Sc-Rh-Pt-Ga compound Sc3RhPt2Ga3 (P-62m) / r2SCAN / d_NN(Rh–Ga): 2.59 angstrom / d_NN(Pt–Ga): 2.68 angstrom / d_NN(Sc–Pt): 2.79 angstrom
NaGaSn2F8 (P-1) / r2SCAN / d_NN(Ga–F): 1.86 angstrom / d_NN(Sn–F): 2.11 angstrom / d_NN(Na–F): 2.27 angstrom
Co3O3(PO4) (R3m) / r²SCAN+U / d_NN(P–O): 1.52 angstrom / d_NN(Co–O): 1.80 angstrom
NdMgNi4H4 (neodymium magnesium nickel hydride) (Pmn21) / r2SCAN / d_NN(Ni–H): 1.62 angstrom / d_NN(Mg–H): 2.16 angstrom / d_NN(Nd–H): 2.37 angstrom
C16H16N2 (P21/c) / r²SCAN+rVV10 / d_NN(C–H): 1.08 angstrom / d_NN(C–N): 1.29 angstrom / shortest C–C distance: 1.38 angstrom
Ba-Ag-In compound Ba3Ag4In4 (Immm) / r2SCAN / d_NN(Ag–In): 2.82 angstrom / d_NN(Ba–Ag): 3.60 angstrom
La-Co-Au compound La4CoAu2 (C2/m) / r2SCAN / d_NN(La–Co): 2.73 angstrom / shortest Au–Au distance: 3.13 angstrom
La2PtGa7 (P-4m2) / r2SCAN / shortest Ga–Ga distance: 2.50 angstrom / d_NN(Pt–Ga): 2.55 angstrom / d_NN(La–Ga): 3.34 angstrom